HSE06 predicts that the (0 0 1) facet of MnCoGe (Pnma) (d_slab = 7.0 Å) has a computed band gap of 0.00 eV.
HISS predicts that a slab model of the (110) surface of BeSnSb2 (~11 Å thick, indexed on the ordered crystal's axes, outermost Sb replaced by As) has a computed band gap of 0.57 eV.
r2SCAN+rVV10 predicts that a substitutional antimony impurity at the arsenic site in RuAsTe (P-1) (1 out of 12) has a computed largest energy gap near the Fermi level of 1.070 eV and a computed E_LUMO − E_HOMO of 1.070 eV.
SG4 gives a sheet of CoPtSe4 (C2/m) (1 layer) a density of states within about 0.2 eV of the Fermi energy of 0.774 states/eV per atom.
HSE06 predicts that a substitutional zirconium impurity at the tantalum site (site 2 of 2) in TaNb3P4 (Cm) (1 out of 4) (remark: doubtful: the average over energy may be far from the value at the Fermi level itself, and can even change the other way) has a density of states within about 0.4 eV of the Fermi energy of 0.208 states/eV per atom.
PBEsol predicts that a neutral palladium vacancy in Hf3Pd4Ge2Si2 (C2/m) (calculated in a cell of 33 atoms) has a density of states within about 0.4 eV of the Fermi energy of 0.346 states/eV per atom.
r²SCAN gives the (11-20) surface of MnFeCoNi (P3m1) (6.1 Å film) (remark: doubtful) a surface formation energy of 1.78 J/m².
HISS predicts that Zn4SSe3 (Cm) has a computed largest energy gap near the Fermi level of 2.998 eV and a computed E_LUMO − E_HOMO of 2.998 eV.
r²SCAN predicts that Pt substituting for In in InBi (P4/nmm) (1 in 16) (remark: doubtful: it relaxed to a cell whose proportions differ from the given one's by over 8%) has a density of states within about 0.4 eV of the Fermi energy of 0.342 states/eV per atom.
HSE06 gives a sheet of MoSTe (Imm2) (1 layer) a computed band gap of 1.63 eV.
PBEsol gives Ti2FeIr (P4/mmm) a magnetization M of 0.15 μB per atom.
HSE06 gives the (0 1 0) facet of La2PtPd2 (Immm) (d_slab = 13.3 Å) an electron work function of 3.30 eV.